formula	symmetry	case	method	remark	result	experiment
CsLaNb2O7	P4/mmm	-	PBE	doubtful: it includes the strain energy of another functional's geometry	energy of formation -2.8 eV per atom	-
MgZnSSe	P3m1	-	LDA	-	volume 22 Å³ per atom	-
Pt₃SSe₃Te₂	P3m1, trigonal	-	LDA	doubtful	density of states within about 0.2 eV of the Fermi level 0.313 states/eV per atom	-
SnGeSb₄Te₈	C2/m, monoclinic	-1% biaxial strain in the (100) plane	rev-vdW-DF2	-	longest distance from Sb to its first shell of neighbours 3.224 Å; strain normal to the (100) plane 1.124 %	-
TaNbN₂	P6̄, hexagonal	-	PET-OMAD-S (machine-learned potential)	-	elastic constant C44 190.7 GPa; Poisson's ratio (Hill average) 0.252; longitudinal speed of sound in a polycrystal 6.721 km/s; transverse speed of sound in a polycrystal 3.869 km/s; elastic Debye temperature 570.2 K	-
Na2Mg2CSe	Pmm2	-	PW91+SOC	-	density of states within about 0.2 eV of the Fermi level 0.065 states/eV per atom	-
Ag₂NiSn	Pmm2, orthorhombic	-	SevenNet-0 (machine-learned potential)	-	shear modulus (Hill average) 12.83 GPa; Young's modulus (Hill average) 36.05 GPa	-
Pd2SiO4	Fd-3m	-	PBEsol	-	volume 11 Å³ per atom	-
In₂Ga₂AlP₅	Cm, monoclinic	+1% biaxial strain in the (010) plane	PBEsol	-	lattice constant a 13.31 Å; lattice constant b 3.942 Å; lattice constant c 9.822 Å; density 4.079 g/cm³; mean distance to the nearest neighbour 2.404 Å; shortest distance from P to its first shell of neighbours 2.357 Å	-
InGa₂AsSb₂	Cm, monoclinic	+2.4% uniaxial strain along [100], other dimensions held	MACE-MPA-0+D3(BJ) (machine-learned potential)	-	energy relative to the unstrained cell 4.723 meV/atom; uniaxial stress, positive in tension 2.162 GPa	-
GeSi3C3Sn	Cm	+0.5% biaxial strain in the (100) plane	PBE+D3(BJ)	-	density of states within about 0.2 eV of the Fermi level 0.098 states/eV per atom	-
zinc-blende AlAs	F-43m	+0.8% biaxial strain in the (110) plane	r²SCAN	-	hole mass (harmonic mean over directions) 0.264 m_e; energy relative to the unstrained cell 1.430 meV/atom; mean in-plane stress, positive in tension 1.286 GPa	-
PdCd3	Pm-3m	-	r2SCAN+rVV10	-	density of states within about 0.2 eV of the Fermi level 0.290 states/eV per atom	-
Sr₂CaTi₃O₉	P4/mmm, tetragonal	at 4.5 GPa	PBEsol	-	volume 11 Å³ per atom	-
Ni7ZnO8	Amm2	-	PBE+U	-	largest spin moment on one atom 1.790 μB	-
Ga₂AlBN₄	Pm, monoclinic	-	PET-OMat-S (machine-learned potential)	-	volume 10 Å³ per atom	-
γ-P₃N₅	Imm2, orthorhombic	+2.4% biaxial strain in the (001) plane	PBEsol	-	calculated smallest direct gap 2.655 eV	-
LaAlGe	I4₁md, tetragonal	-	r²SCAN	-	density of states within about 0.2 eV of the Fermi level 0.192 states/eV per atom; shear modulus (Hill average) 50.94 GPa; Young's modulus (Hill average) 124.8 GPa; elastic constant C11 109.5 GPa; elastic constant C12 52.34 GPa; elastic constant C13 48.93 GPa	-
Hg₂ZnS₂Se	P3m1, trigonal	-	PET-OMat-S (machine-learned potential)	-	lowest optical phonon at the zone centre (negative if imaginary) 24.66 cm⁻¹	-
L12 Au₃Cu	-	-	r²SCAN	-	Poisson's ratio (Hill average) 0.409; longitudinal speed of sound in a polycrystal 3.436 km/s; transverse speed of sound in a polycrystal 1.348 km/s; elastic Debye temperature 179.1 K	-
BaAuTeF	P4/nmm	-	PBEsol	-	hole mass (harmonic mean over directions) 0.364 m_e	-
WZ InP	-	-	PBE+D4	-	transverse speed of sound in a polycrystal 2.560 km/s; elastic Debye temperature 288.1 K	InP (zincblende, F-43m): transverse speed of sound 3.1 km/s (300 K), Debye temperature 321 K (0 K)
Rb2LiSbI6	Fm-3m	-	HSE06	-	calculated smallest direct gap 2.755 eV	-
NiCu₄Al₂	R3m, rhombohedral	-	PBE	-	energy of formation -0.1 eV per atom	-